Crystal; Space group; Case; Theory; Remark; Activation energy for Ta-vacancy-mediated diffusion at equilibrium under Ta-rich conditions, referenced to the most stable site [eV]; Equilibrium activation energy Q for diffusion via Ta vacancies in the N-rich limit, measured from its lowest-energy site [eV]
Ta2N; P-31m; dissolved Zn, rich limits set by the pure elements or spontaneous vacancies, ignoring other compounds; RPBE on r2SCAN geometries; the same calculation in r2SCAN missed its lab check; 5.42; 4.25